Calculations on a neutral vacant Cu site (Va_Cu) in CuSi2P3 (P3m1) (24-atom host supercell) with DFT (PBE) yield an average DOS within approximately ±0.4 eV of the Fermi level of 0.367 states/eV per atom. Calculations on Hf-site Y (Y_Hf) (next to 4 C and 2 N) in Hf4C3N (Pm-3m) (x_Y = 6.25%) with LAK yield an average DOS within approximately ±0.4 eV of the Fermi level of 0.156 states/eV per atom. Calculations on a neutral Si-on-Ni antisite in PdNiSi (P31m) (27-atom cell) with DFT-LDA yield an average DOS within approximately ±0.4 eV of the Fermi level of 0.267 states/eV per atom. Calculations on Sn2Ge3Si7 (P3m1) with LAK (remark: doubtful) yield an average DOS within approximately ±0.4 eV of the Fermi level of 0.047 states/eV per atom.